harmonic transition-state theory on RPBE//rev-vdW-DF2 gives dissociation of adsorbed Si<sub>2</sub>H<sub>6</sub> into SiH<sub>3</sub>SiH<sub>2</sub>* and H* on Si-terminated MoSi<sub>2</sub>(112) (tetragonal phase) bearing 1.8 C<sub>6</sub>H<sub>6</sub> per nm² (1.65 nm² cell) (remark: DFT didn't follow the whole path; the reactant is unbound in this method, so this means little) a log10(k<sub>1</sub>/s⁻¹), forward step, T = 200 °C of 6.5, a log10(k<sub>1</sub>/s⁻¹), forward step, T = 300 °C of 7.4 and a log10(k<sub>1</sub>/s⁻¹), forward step, T = 400 °C of 7.9.

hybrid DFT (HSE06) predicts that In vacancy close to the In<sub>0.5</sub>Ga<sub>0.5</sub>As(110)/Al<sub>2</sub>O<sub>3</sub> interface (2.6 Å into the In0.5Ga0.5As from interface 2, the lower (110) face of In0.5Ga0.5As against Al2O3, at a site bonded to 4 As) (remark: one site in one model; the defect moves or rebonds away from this site; includes a wider rearrangement of the stack; this method missed its lab check) has an effective correlation energy U_eff at charge state +1 of 1.27 eV.